DFT results

Within optB88-vdW//r2SCAN+rVV10, the reaction Ru(chd)(CO)3 → C9H7O3Ru* + H* (by C-H scission; Ru(chd)(CO)3 = tricarbonyl(1,3-cyclohexadiene)ruthenium) at a full inhibitor layer of butanal (bound by butanal → C4H7O* + ½ H2; 3.8 per nm²) on bare Ru(0001) slab (slab cell with a surface area of 1.57 nm²) (remark: not checked against measurements; a product has no bond to the surface, and might desorb; the inhibitors move aside, over an unknown barrier) is found to have a reaction energy (from the separated reactants to the adsorbed products) of 0.04 eV.
CO_ad → C$_{ad}$ + O_ad on the (111) surface of Mo was studied in r2SCAN+rVV10//rev-vdW-DF2 (remark: not checked against measurements), where its reaction energy (each species adsorbed separately) equals -0.99 eV.